At the HSE06+BSE level, tetragonal SrPbMo$_2$O$_8$ in I$\bar{4}$ (uniaxial strain ε = -0.8% along [001]) (remark: doubtful: the k-points may have missed a band edge, or a crossing of bands) shows an exciton binding energy (lowest direct state) of 1.135 eV. At the rMS-RPBEl level, monoclinic Ge$_5$Si$_4$C$_3$ in Pm (remark: doubtful: it includes the strain energy of another functional's geometry) shows a ΔH$_f$ of 0.41 eV/atom. According to PET-MAD-S 1.6 (machine-learned potential), tetragonal ordered Cd$_{0.8}$Zn$_{0.2}$S in I$\bar{4}$m2 has a lowest ω$_{opt}$(Γ) (< 0 if imaginary) of 40.47 cm⁻¹. At the rVV10 level, monoclinic CH$_7$P$_7$O$_4$ in Pc shows a lowest ω$_{opt}$(Γ) (< 0 if imaginary) of 15.54 cm⁻¹. At the MACE-MPA-0 (machine-learned potential) level, LaTeSe2O in No. 129 shows a G$_H$ of 24.96 GPa, a VRH Young's modulus of 66.09 GPa, a c$_{11}$ of 114.5 GPa, a c$_{12}$ of 67.71 GPa, a c$_{13}$ of 38.82 GPa and a c$_{33}$ of 72.54 GPa. At the r²SCAN level, tetragonal Rh$_3$Ir$_5$ in I$\bar{4}$m2 shows a DOS within ~0.2 eV of E$_F$ of 0.992 states/eV per atom. According to GFN1-xTB (tight binding), orthorhombic ordered Cu$_2$Cd$_{0.5}$Hg$_{0.5}$Cl$_4$ in Amm2 has a lowest ω$_{opt}$(Γ) (< 0 if imaginary) of 29.34 cm⁻¹. At the PBEsol level, tetragonal Co$_2$FeNi$_3$ in P4/mmm shows a ρ of 9.214 g/cm³, a ⟨d$_{NN}$⟩ of 2.433 angstrom, a lattice parameter a of 2.433 angstrom, a lattice constant c of 10.65 angstrom and a mean distance between the cobalt site and the 12 closest atoms of 2.452 angstrom. According to HSE06, Li2MnSiSe4 in I-42m (+1.5% biaxial strain in the (001) plane) has a V/N of 23.6 Å3/atom. At the optPBE-vdW level, FeNiLi2 in P4mm shows a net magnetic moment μ of 0.71 μB per atom. At the HSE06+D3 level, N in C2/m (at 1 GPa) (remark: doubtful) shows an orientationally averaged effective hole mass (harmonic average) of 4.374 mₑ. According to HSE06, monoclinic Fr$_3$CuAg$_2$Sb$_2$ in C2/m has a calculated E$_g$ (direct) of 1.800 eV.